{"compound": "H2O2* → 2 OH* on Mo(110) with 2.3 EtCp/nm² preadsorbed", "system": "surface cell area 1.75 nm²", "method": "harmonic transition-state theory on r²SCAN+rVV10//rev-vdW-DF2", "remark": "the same calculation in rev-vdW-DF2 missed its lab check on clean surfaces' barriers; an adsorbed state may be short-lived; no saddle, as the path falls straight to the products", "log10 of the forward rate constant in s⁻¹ (200 °C)": 12.5, "log10 of the forward rate constant in s⁻¹ (300 °C)": 12.4, "log10 of the forward rate constant in s⁻¹ (400 °C)": 12.3}
{"compound": "trigonal Ta2N (ditantalum nitride)", "space_group": "P-31m", "system": "bromine interstitial, energetically preferred site, Br surrounded by 6 Ta and 3 N, off-site Ta/N host atoms", "method": "r2SCAN", "vibrational energy ħω of Br in the fixed host (lowest of three modes) [meV]": 20, "vibrational energy ħω of Br in the fixed host (middle of three modes) [meV]": 30, "vibrational energy ħω of Br in the fixed host (highest of three modes) [meV]": 43}
{"compound": "gaseous Nb(NEt2)3", "system": "name: tris(diethylamido)niobium", "method": "G0W0@ωB97X-D3(BJ)//ωB97X-D3(BJ)", "remark": "not checked against measurements", "binding energy of occupied level 25 (counted from the highest, with levels of like energy grouped) [eV]": 22.5, "binding energy of occupied level 26 (counted from the highest, with levels of like energy grouped) [eV]": 24.1, "binding energy of occupied level 27 (counted from the highest, with levels of like energy grouped) [eV]": 26.8, "binding energy of occupied level 28 (counted from the highest, with levels of like energy grouped) [eV]": 37.9}
{"compound": "Mn/Au(111) (single adatom, 1.5% biaxial tensile strain)", "method": "r²SCAN+rVV10", "energy change on exchange with a surface atom [eV]": -0.569}
{"compound": "amorphous InGaZnO4 surface with 6.9 OH groups per nm²", "system": "band of the antisymmetric Al-C stretch of CH3 bonded to Al (mixed with the skeletal bend at Al bonded to two C and two O; one mode per cell) at the reacting site before the step O-H* + O-AlMe2* → (O)2AlMe* + CH4 (earlier: AlMe3 monomer binds at O-H and loses Me as CH4), cell area 1.2 nm²", "method": "PBEsol", "remark": "not checked against measurements; one small patch, and a learned potential made the glass", "infrared intensity (per cell, field normal to the surface) [km/mol]": 6.4}
{"compound": "alpha-Al2O3", "space_group": "R-3c", "system": "interstitial C, charge -2", "method": "PBEsol", "distance from C to Al (the 3rd nearest Al) [Å]": 1.98, "stretching force constant between C and Al (the 3rd nearest Al) [eV/Å²]": 8.4, "distance from C to Al (the 4th nearest Al) [Å]": 1.98, "stretching force constant between C and Al (the 4th nearest Al) [eV/Å²]": 7.0}
{"compound": "Nb", "space_group": "Im-3m", "system": "interstitial B at the 1/2⟨111⟩ edge dislocation, Burgers vector 1/2⟨111⟩, line along ⟨112⟩, glide plane (110), one defect per 8.0 Å of line", "method": "PBEsol", "distance from B to its nearest atom (at the core) [Å]": 2.25, "Löwdin charge of B (at the core) [e]": -0.79, "distance of its best site from the core's centre [Å]": 0.9, "excess Voronoi volume of its best site in the clean core [%]": 1.2}
{"compound": "gaseous GaMe2(nPr)", "system": "name: dimethyl(propyl)gallium", "method": "binary-encounter-Bethe (BEB) theory on G0W0 levels//ωB97X-D3(BJ)", "remark": "this method missed its lab check", "peak total electron-impact ionization cross section [Å²]": 18.9}